Simulation summary

cubic copper (Fm-3m), ledge along [011] on the (100)-oriented surface, non-reconstructed (7 -1 1) vicinal slab, 1 ML step height, 8.8 Å terrace width; RPBE on rescaled PBEsol geometries (remark: rough, as it depends on the slab's thickness; such dipoles came out smaller than the few measured ones); step dipole per period along the edge (positive values lower the work function): 0.035 D